Simulation summary

Crystal, System, Method, Remark, Result
O2 on fluorinated monoclinic ZrO2(001) with F_br at 7.5 nm⁻², "molecular adsorption, coverage 0.93 nm⁻²", rev-vdW-DF2//r2SCAN+rVV10, not checked against measurements, adsorption energy (negative if bound) -0.19 eV
step in which adsorbed CHCCHCHO and adsorbed O react to give adsorbed CHCCHCO and adsorbed OH on Rh(100), -, r2SCAN+rVV10//rev-vdW-DF2, the same calculation in rev-vdW-DF2 missed its lab check, activation barrier from the separately adsorbed reactants 1.56 eV